We ran optB88-vdW on Sc2MnAlC [No. 123] (remark: doubtful: it includes the strain energy of another functional's geometry) and found that its ΔH_mix relative to Mn3AlC (Pm-3m) and Sc3AlC (Pm-3m) is -23.44 meV per atom.